Computed values

At the r2SCAN-L level, CaZnSn intermetallic (P6<sub>3</sub>/mmc, hexagonal) (remark: doubtful: it includes the strain energy of another functional's geometry) shows an energy of formation of -0.53 eV/atom.
At the HSE06 level, TaW<sub>3</sub> intermetallic (P2/m, monoclinic) (remark: doubtful: it includes the strain energy of another functional's geometry) shows an energy of formation of -0.08 eV/atom.
At the PBEsol level, Ru<sub>2</sub>IrCuAl<sub>2</sub> intermetallic (F222, orthorhombic) shows an energy of formation of -0.08 eV/atom.
According to MS-PBEl, perovskite cesium calcium chloride has an energy of formation of -2.34 eV/atom.
According to r2SCAN, LaTiNi<sub>2</sub>Zn intermetallic (I-4m2, tetragonal) has an energy of formation of -0.28 eV/atom.
At the HSE06 level, AlIn2GaO4F4 (Cm) shows an energy of formation of -2.32 eV/atom.
According to PBEsol, B2NP (P-4m2) has an energy of formation of -0.38 eV/atom.
According to SCAN, sodium potassium chloride (NaK<sub>2</sub>Cl<sub>3</sub>) (I4/mmm, tetragonal) (remark: doubtful: it includes the strain energy of another functional's geometry) has an energy of formation of -2.18 eV/atom.
According to LDA, MgSiPAs (I212121) has an energy of formation of -0.34 eV/atom.
At the PBEsol level, HfPtGa<sub>2</sub> intermetallic (Cmcm, orthorhombic) shows an energy of formation of -0.74 eV/atom.
According to PET-OMAD-S (machine-learned potential), ordered Ba<sub>0.5</sub>Ca<sub>0.5</sub>AuAs<sub>0.25</sub>P<sub>0.75</sub> (Cm, monoclinic) has an energy of formation of -0.91 eV/atom.
At the optB86b-vdW level, Pt<sub>7</sub>Al intermetallic (Fm-3m, cubic) shows an energy of formation of -0.34 eV/atom.